Compound & Symmetry & System & Method & Remark & Result \\
\hline
La3Cu & P4/mmm & - & HSE06 & doubtful: it includes the strain energy of another functional's geometry & formation energy -0.05 eV per atom \\
LaCoAs2 & P4/nmm & (101) surface, 10.9 Å film & PBEsol & - & mean distance to the nearest neighbour 2.520 Å; distance between the film's outermost nuclei 9.868 Å; shortest distance between two atoms 2.216 Å \\